{"formula": "GaIn2BN4", "sg": "Cm, #8", "case": "at 2 gigapascals", "xc": "HSE06@PBE", "computed smallest direct gap [eV]": 1.342}
{"formula": "Ta2Al3C4", "sg": "P63/mmc, #194", "case": "at 5 gigapascals", "xc": "DFT-r2SCAN", "density of electronic states g(E) within roughly 0.4 eV on either side of the Fermi level [states/eV per atom]": 0.127}